{"compound": "Ca/Si co-substituted wurtzite GaN with cation-site fractions of 16.7% Ca and 16.7% Si", "system": "(0001) film at +2% biaxial strain, one quasi-random Ga32Ca8Si8N48 cell, single domain", "method": "DFT-r2SCAN", "remark": "not checked against measurements", "piezoelectric constant e33 [C/m²]": 0.99, "piezoelectric constant e31 [C/m²]": -0.21, "piezoelectric constant e15 [C/m²]": -0.15, "piezoelectric constant e31,f of a clamped film [C/m²]": -0.55}
{"compound": "wurtzite GaN with a Sc cation site fraction of 41.7% and every dopant column along c fully occupied", "system": "stress-free, Ga28Sc20N48 cell, single domain", "method": "DFT (LDA)", "remark": "not checked against measurements", "piezoelectric constant e33 [C/m²]": 2.05, "piezoelectric constant e31 [C/m²]": -0.59, "piezoelectric constant e15 [C/m²]": -0.27, "piezoelectric constant e31,f of a clamped film [C/m²]": -1.86}
{"compound": "wurtzite ZnO doped with 25% Ca on the cation sites", "system": "(0001) film at -3% biaxial strain, one quasi-random Zn36Ca12O48 cell, single domain", "method": "r2SCAN+rVV10", "remark": "not checked against measurements", "piezoelectric constant e33 [C/m²]": 1.26, "piezoelectric constant e31 [C/m²]": -0.72, "piezoelectric constant e15 [C/m²]": -0.66, "piezoelectric constant e31,f of a clamped film [C/m²]": -1.44}
{"compound": "polar orthorhombic (Pca21) Hf0.75Zr0.25O2 with Al on 12.5% of the cation sites and compensating vacancies on 3.12% of the O sites", "system": "stress-free, one quasi-random Hf21Zr7Al4O62 cell, single domain, axis 1 the long one and 3 along the polarization as counted from fluorite", "method": "DFT-HSE06", "remark": "not checked against measurements", "piezoelectric constant e33 [C/m²]": -2.64, "piezoelectric constant e31 [C/m²]": -2.57, "piezoelectric constant e32 [C/m²]": -1.20, "piezoelectric constant e15 [C/m²]": -0.11, "piezoelectric constant e24 [C/m²]": 0.47}
{"compound": "wurtzite AlN with Ti on 4.17% of the cation sites and C on 4.17% of the anion sites", "system": "stress-free, one quasi-random Al46Ti2C2N46 cell, single domain", "method": "DFT-PBEsol", "remark": "not checked against measurements", "piezoelectric constant e33 [C/m²]": 1.65, "piezoelectric constant e31 [C/m²]": -0.63, "piezoelectric constant e15 [C/m²]": -0.30, "piezoelectric constant e31,f of a clamped film [C/m²]": -1.17}
{"compound": "polar Pca2₁ phase of HfO₂ with 6.25 cat.% Al and compensating vacancies on 1.56% of O sites", "system": "(001) film at -2% biaxial strain, one quasi-random Hf30Al2O63 cell, single domain, axis 1 the long one and 3 along the polarization as counted from fluorite", "method": "r2SCAN+rVV10", "remark": "not checked against measurements", "piezoelectric constant e33 [C/m²]": -0.50, "piezoelectric constant e31 [C/m²]": -0.49, "piezoelectric constant e32 [C/m²]": -1.42, "piezoelectric constant e15 [C/m²]": 0.04, "piezoelectric constant e24 [C/m²]": 1.00}
{"compound": "polar orthorhombic ZrO₂ whose cation sites are 6.25% Gd and 3.12% Si, with 1.56% of the O sites vacant to compensate", "system": "stress-free, one quasi-random Zr29Gd2SiO63 cell, single domain, axis 1 the long one and 3 along the polarization as counted from fluorite", "method": "r2SCAN+rVV10", "remark": "not checked against measurements; functionals disagree widely", "piezoelectric constant e33 [C/m²]": -0.79}
{"compound": "polar Pca21 HfO₂ containing 12.5 Y atoms per 100 cation sites and 3.12 compensating vacancies per 100 O sites (dopants successively filling adjacent cation sheets normal to [001])", "system": "stress-free, Hf28Y4O62 cell, single domain, axis 1 the long one and 3 along the polarization as counted from fluorite", "method": "DFT-r2SCAN", "remark": "not checked against measurements; a more distorted form of the stress-free polar phase is lower", "piezoelectric constant e33 [C/m²]": -1.00, "piezoelectric constant e31 [C/m²]": -1.28, "piezoelectric constant e32 [C/m²]": -1.06, "piezoelectric constant e15 [C/m²]": -0.09, "piezoelectric constant e24 [C/m²]": 0.55}
{"compound": "Sc-substituted wurtzite GaN (25% of all cation sites) with substitution limited to every second c-plane cation layer", "system": "stress-free, Ga36Sc12N48 cell, single domain", "method": "DFT (LDA)", "remark": "not checked against measurements", "piezoelectric constant e33 [C/m²]": 1.22, "piezoelectric constant e31 [C/m²]": -0.46, "piezoelectric constant e15 [C/m²]": -0.33, "piezoelectric constant e31,f of a clamped film [C/m²]": -0.96}
{"compound": "polar Pca2₁ phase of HfO₂ with 12.5 cat.% Sc and compensating vacancies on 3.12% of O sites", "system": "(111) film at -2% biaxial strain, one quasi-random Hf28Sc4O62 cell, single domain, axis 1 the long one and 3 along the polarization as counted from fluorite", "method": "r2SCAN+rVV10", "remark": "not checked against measurements", "piezoelectric constant e33 [C/m²]": -0.95, "piezoelectric constant e31 [C/m²]": -0.31, "piezoelectric constant e32 [C/m²]": -1.25, "piezoelectric constant e15 [C/m²]": 0.15, "piezoelectric constant e24 [C/m²]": 0.62}
{"compound": "polar Pca2₁ phase of ZrO₂ with 12.5 cat.% Te", "system": "stress-free, one quasi-random Zr28Te4O64 cell, single domain, axis 1 the long one and 3 along the polarization as counted from fluorite", "method": "DFT-PBEsol", "remark": "not checked against measurements", "piezoelectric constant e33 [C/m²]": -0.88, "piezoelectric constant e31 [C/m²]": -1.50, "piezoelectric constant e32 [C/m²]": -1.28, "piezoelectric constant e15 [C/m²]": -0.40, "piezoelectric constant e24 [C/m²]": 0.69}
{"compound": "wurtzite AlN with Mg on 6.25% of the cation sites and Mo on 2.08% of the cation sites", "system": "stress-free, one quasi-random Al44Mg3MoN48 cell, single domain", "method": "r2SCAN+rVV10", "remark": "not checked against measurements", "piezoelectric constant e33 [C/m²]": 1.67, "piezoelectric constant e31 [C/m²]": -0.61, "piezoelectric constant e15 [C/m²]": -0.29, "piezoelectric constant e31,f of a clamped film [C/m²]": -1.14}
{"compound": "polar orthorhombic (Pca21) ZrO2 with N on 3.12% of the anion sites and compensating vacancies on 1.56% of the O sites", "system": "(111) film at -2% biaxial strain, Zr32O61N2 cell, single domain, axis 1 the long one and 3 along the polarization as counted from fluorite", "method": "r2SCAN+rVV10", "remark": "not checked against measurements", "piezoelectric constant e33 [C/m²]": -1.67, "piezoelectric constant e31 [C/m²]": -0.78, "piezoelectric constant e32 [C/m²]": -1.78, "piezoelectric constant e15 [C/m²]": -0.07, "piezoelectric constant e24 [C/m²]": 0.75}
{"compound": "w-AlN with 2.08% P on the anion sublattice", "system": "stress-free, Al48PN47 cell, single domain", "method": "DFT-PBEsol", "remark": "not checked against measurements", "piezoelectric constant e33 [C/m²]": 1.58, "piezoelectric constant e31 [C/m²]": -0.62, "piezoelectric constant e15 [C/m²]": -0.34, "piezoelectric constant e31,f of a clamped film [C/m²]": -1.10}
{"compound": "polar Pca2₁ phase of ZrO₂ with 6.25 cat.% Ce", "system": "(001) film at +3% biaxial strain, one quasi-random Zr30Ce2O64 cell, single domain, axis 1 the long one and 3 along the polarization as counted from fluorite", "method": "DFT-r2SCAN", "remark": "not checked against measurements", "piezoelectric constant e33 [C/m²]": -2.66, "piezoelectric constant e31 [C/m²]": -4.51, "piezoelectric constant e32 [C/m²]": -2.67, "piezoelectric constant e15 [C/m²]": -0.79, "piezoelectric constant e24 [C/m²]": 0.31}
{"compound": "wz-Al₀.₈₃Sc₀.₁₇N containing compensating V_cation (2.08% of cation sites) and V_N (2.08% of N sites)", "system": "stress-free, one quasi-random Al39Sc8N47 cell, single domain", "method": "DFT-PBEsol", "piezoelectric constant e33 [C/m²]": 2.17, "piezoelectric constant e31 [C/m²]": -0.64, "piezoelectric constant e15 [C/m²]": -0.29, "piezoelectric constant e31,f of a clamped film [C/m²]": -1.72}
{"compound": "polar orthorhombic (Pca21) HfO2 with Mg on 3.12% of the cation sites and compensating vacancies on 1.56% of the O sites", "system": "(001) film at 0% biaxial strain, one quasi-random Hf31MgO63 cell, single domain, axis 1 the long one and 3 along the polarization as counted from fluorite", "method": "r2SCAN+rVV10", "remark": "not checked against measurements", "piezoelectric constant e33 [C/m²]": -1.25, "piezoelectric constant e31 [C/m²]": -1.42, "piezoelectric constant e32 [C/m²]": -1.39, "piezoelectric constant e15 [C/m²]": -0.22, "piezoelectric constant e24 [C/m²]": 0.61}
{"compound": "Ga/Nb co-substituted Pca2₁ HfO₂ (Ga on 12.5% of cation sites, Nb on 12.5% of cation sites)", "system": "stress-free, one quasi-random Hf24Ga4Nb4O64 cell, single domain, axis 1 the long one and 3 along the polarization as counted from fluorite", "method": "DFT (LDA)", "remark": "not checked against measurements; functionals disagree widely", "piezoelectric constant e33 [C/m²]": -1.72}
{"compound": "polar orthorhombic Hf₀.₅Zr₀.₅O₂ whose cation sites are 12.5% Gd and 6.25% Ti, with 3.12% of the O sites vacant to compensate", "system": "stress-free, one quasi-random Hf13Zr13Gd4Ti2O62 cell, single domain, axis 1 the long one and 3 along the polarization as counted from fluorite", "method": "DFT-PBEsol", "remark": "not checked against measurements; the polar phase is strongly distorted", "piezoelectric constant e33 [C/m²]": -0.66, "piezoelectric constant e31 [C/m²]": -0.54, "piezoelectric constant e32 [C/m²]": -0.58, "piezoelectric constant e15 [C/m²]": 0.05, "piezoelectric constant e24 [C/m²]": 0.74}
{"compound": "polar orthorhombic HfO₂ whose cation sites are 12.5% Al and 6.25% Si, with 3.12% of the O sites vacant to compensate", "system": "stress-free, one quasi-random Hf26Al4Si2O62 cell, single domain, axis 1 the long one and 3 along the polarization as counted from fluorite", "method": "DFT (LDA)", "remark": "not checked against measurements", "piezoelectric constant e33 [C/m²]": -1.71, "piezoelectric constant e31 [C/m²]": 0.28, "piezoelectric constant e32 [C/m²]": -1.56, "piezoelectric constant e15 [C/m²]": -0.06, "piezoelectric constant e24 [C/m²]": 1.29}
{"compound": "polar Pca2₁ phase of ZrO₂ with 3.12 cat.% Ca and compensating vacancies on 1.56% of O sites", "system": "(111) film at +3% biaxial strain, one quasi-random Zr31CaO63 cell, single domain, axis 1 the long one and 3 along the polarization as counted from fluorite", "method": "DFT-PBEsol", "remark": "not checked against measurements", "piezoelectric constant e33 [C/m²]": -1.28, "piezoelectric constant e31 [C/m²]": -2.38, "piezoelectric constant e32 [C/m²]": -2.31, "piezoelectric constant e15 [C/m²]": -0.28, "piezoelectric constant e24 [C/m²]": 1.06}
{"compound": "wurtzite Zn₀.₆₇Mg₀.₃₃O doped with Ce (2.08% of cation sites), charge-compensated by cation vacancies (2.08% of cation sites)", "system": "stress-free, one quasi-random Zn30Mg16CeO48 cell, single domain", "method": "DFT-PBEsol", "remark": "not checked against measurements", "piezoelectric constant e33 [C/m²]": 1.45, "piezoelectric constant e31 [C/m²]": -0.50, "piezoelectric constant e15 [C/m²]": -0.38, "piezoelectric constant e31,f of a clamped film [C/m²]": -1.23}
{"compound": "Mg/Ti co-substituted wurtzite AlN with cation-site fractions of 8.33% Mg and 8.33% Ti", "system": "(0001) film at -3% biaxial strain, one quasi-random Al40Mg4Ti4N48 cell, single domain", "method": "DFT (LDA)", "remark": "not checked against measurements", "piezoelectric constant e33 [C/m²]": 1.32, "piezoelectric constant e31 [C/m²]": -0.81, "piezoelectric constant e15 [C/m²]": -0.53, "piezoelectric constant e31,f of a clamped film [C/m²]": -1.25}
{"compound": "Ca/Si co-substituted wurtzite AlN with cation-site fractions of 8.33% Ca and 8.33% Si", "system": "(0001) film at +2% biaxial strain, one quasi-random Al40Ca4Si4N48 cell, single domain", "method": "r2SCAN+rVV10", "remark": "not checked against measurements", "piezoelectric constant e33 [C/m²]": 1.91, "piezoelectric constant e31 [C/m²]": -0.44, "piezoelectric constant e15 [C/m²]": -0.22, "piezoelectric constant e31,f of a clamped film [C/m²]": -1.16}
{"compound": "Si-doped, O-deficient polar orthorhombic Pca2_1 HfO₂ with Si on 6.25% of cation sites and uncompensated vacancies on 3.12% of O sites", "system": "stress-free, one quasi-random Hf30Si2O62 cell, single domain, axis 1 the long one and 3 along the polarization as counted from fluorite", "method": "r2SCAN+rVV10", "remark": "not checked against measurements", "piezoelectric constant e33 [C/m²]": -1.61, "piezoelectric constant e31 [C/m²]": -1.27, "piezoelectric constant e32 [C/m²]": -0.99, "piezoelectric constant e15 [C/m²]": -0.21, "piezoelectric constant e24 [C/m²]": 0.93}
{"compound": "polar Pca2₁ phase of Hf₀.₅Zr₀.₅O₂ with 6.25 cat.% Ge", "system": "stress-free, one quasi-random Hf15Zr15Ge2O64 cell, single domain, axis 1 the long one and 3 along the polarization as counted from fluorite", "method": "DFT (LDA)", "remark": "not checked against measurements", "piezoelectric constant e33 [C/m²]": -1.75, "piezoelectric constant e31 [C/m²]": -1.84, "piezoelectric constant e32 [C/m²]": -1.72, "piezoelectric constant e15 [C/m²]": -0.30, "piezoelectric constant e24 [C/m²]": 0.90}
{"compound": "Sc-doped polar orthorhombic (Pca2_1) ZrO₂ with Sc on 6.25% of cation sites, compensating vacancies on 1.56% and uncompensated vacancies on 3.12% of the O sites", "system": "stress-free, one quasi-random Zr30Sc2O61 cell, single domain, axis 1 the long one and 3 along the polarization as counted from fluorite", "method": "DFT-PBEsol", "remark": "not checked against measurements", "piezoelectric constant e33 [C/m²]": -1.83, "piezoelectric constant e31 [C/m²]": -1.18, "piezoelectric constant e32 [C/m²]": -1.61, "piezoelectric constant e15 [C/m²]": -0.17, "piezoelectric constant e24 [C/m²]": 0.73}
{"compound": "Mg/Hf co-substituted wurtzite AlN with cation-site fractions of 25% Mg and 25% Hf", "system": "stress-free, one quasi-random Al24Mg12Hf12N48 cell, single domain", "method": "DFT (LDA)", "remark": "not checked against measurements", "piezoelectric constant e33 [C/m²]": 3.73, "piezoelectric constant e31 [C/m²]": -0.81, "piezoelectric constant e15 [C/m²]": -0.25, "piezoelectric constant e31,f of a clamped film [C/m²]": -4.47}
{"compound": "w-Zn₀.₆₇Mg₀.₃₃O with 4.17% S on the anion sublattice", "system": "stress-free, one quasi-random Zn32Mg16O46S2 cell, single domain", "method": "r2SCAN+rVV10", "remark": "not checked against measurements", "piezoelectric constant e33 [C/m²]": 1.45, "piezoelectric constant e31 [C/m²]": -0.64, "piezoelectric constant e15 [C/m²]": -0.47, "piezoelectric constant e31,f of a clamped film [C/m²]": -1.44}
{"compound": "wurtzite AlN with Zn on 16.7% of the cation sites and Ti on 16.7% of the cation sites", "system": "(0001) film at 0% biaxial strain, one quasi-random Al32Zn8Ti8N48 cell, single domain", "method": "r2SCAN+rVV10", "remark": "not checked against measurements", "piezoelectric constant e33 [C/m²]": 1.61, "piezoelectric constant e31 [C/m²]": -0.54, "piezoelectric constant e15 [C/m²]": -0.24, "piezoelectric constant e31,f of a clamped film [C/m²]": -1.21}
{"compound": "wurtzite GaN with B on 8.33% of the cation sites", "system": "(0001) film at 0% biaxial strain, one quasi-random Ga44B4N48 cell, single domain", "method": "r2SCAN+rVV10", "remark": "not checked against measurements", "piezoelectric constant e33 [C/m²]": 0.60, "piezoelectric constant e31 [C/m²]": -0.39, "piezoelectric constant e15 [C/m²]": -0.26, "piezoelectric constant e31,f of a clamped film [C/m²]": -0.53}
{"compound": "wurtzite Al₀.₇₅Sc₀.₂₅N doped with 33.3% Ga on the cation sites", "system": "stress-free, one quasi-random Al20Ga16Sc12N48 cell, single domain", "method": "r2SCAN+rVV10", "remark": "not checked against measurements", "piezoelectric constant e33 [C/m²]": 1.84, "piezoelectric constant e31 [C/m²]": -0.63, "piezoelectric constant e15 [C/m²]": -0.28, "piezoelectric constant e31,f of a clamped film [C/m²]": -1.50}